Q: What does PBEsol give for Al5As4Sb (I-4, no. 82) (+1.5% uniaxial strain along [001])?
A: The V/N is 24.2 Å³/atom.

Q: What does HSE12s+SOC give for PdNiIn4 (P4/mmm, no. 123)?
A: The density of states within about 0.2 eV of the Fermi energy is 0.305 states/eV per atom.

Q: What does SevenNet-0 (machine-learned potential) give for Ir2CuAl4 (R-3m, no. 166)?
A: The V/N is 15.2 Å³/atom.

Task: estimate the r2SCAN result for Zr4FeCu3 (P4/mmm, no. 123).
Answer: unit cell dimension a 3.250 Å, unit cell dimension c 12.98 Å, density 7.402 g cm⁻³ and nearest-neighbor distance averaged over all atoms 2.803 Å

Q: What does r2SCAN give for Mo4GaTe4Se4 (F-43m, no. 216)?
A: The density of states within about 0.4 eV of the Fermi energy is 0.513 states/eV per atom, the near-E_F spin polarization is -24.02 % and the largest on-site spin moment is 0.215 Bohr magnetons.

Q: What does r2SCAN give for Co2NiSn (P4/mmm, no. 123) (on the lattice of Pd2NiSn) (remark: doubtful; without LO-TO splitting)?
A: The highest-frequency Γ mode without LO–TO splitting is 200 1/cm.

Q: What does AM05 give for Hf2PtNiSi4 (Pm, no. 6) (+1.5% biaxial strain in the (001) plane)?
A: The density of states within about 0.2 eV of the Fermi energy is 0.312 states/eV per atom, the strain energy E_s is 4.780 meV/atom and the average in-plane normal stress (+ tensile, − compressive) is 3.454 GPa.

Q: What does r2SCAN give for ZnAlNSe (R3m, no. 160)?
A: The Voigt–Reuss–Hill shear modulus is 57.65 GPa, the modulus of elasticity (Hill average) is 147.9 GPa, the c11 is 205.7 GPa, the c12 is 64.11 GPa, the c13 is 58.40 GPa and the c33 is 252.8 GPa.

Task: estimate the PBEsol result for MnCo2Al3 (P4/mmm, no. 123) (remark: without LO-TO splitting).
Answer: highest-frequency Γ mode without LO–TO splitting 411 1/cm

Task: estimate the PET-OMat-S (machine-learned potential) result for Ag2Cu4Pd3Sn3 (P3m1, no. 156).
Answer: V/N 16.3 Å³/atom

Q: What does r2SCAN give for Co2RuAl4 (R3m, no. 160)?
A: The theoretical E_gap is 0.00 eV.

Q: What does optB88-vdW give for PbH4 (C2/c) (at 2 GPa)?
A: The theoretical minimum direct band gap is 2.765 eV.

Q: What does PBEsol give for LiCuZnHfS4 (P222, no. 16) (-1% uniaxial strain along [010]) (remark: doubtful)?
A: The hole effective mass m_h* harmonically averaged over directions is 1.343 m_e.

Task: estimate the PET-OMat-S (machine-learned potential) result for Mg2ZnBN3 (P6_3/mmc, no. 194).
Answer: c44 26.45 GPa, Hill-averaged Poisson ratio 0.329, isotropic aggregate V_P 7.202 km s⁻¹, transverse acoustic velocity v_T in polycrystalline form 3.638 km s⁻¹ and elastic Debye temperature θ_D 524.6 K

Q: What does PBEsol give for CoRuNi2 (Pm, no. 6)?
A: The density of states within about 0.4 eV of the Fermi energy is 1.459 states/eV per atom, the near-E_F spin polarization is -19.07 %, the largest on-site spin moment is 1.303 Bohr magnetons and the energy difference ΔE with respect to the Pmm2 ordered configuration is -0.381 meV/atom.

Q: What does rVV10 give for TaTe2 (tantalum ditelluride) (R3m, no. 160) (at 6 GPa)?
A: The compression modulus is 74 GPa.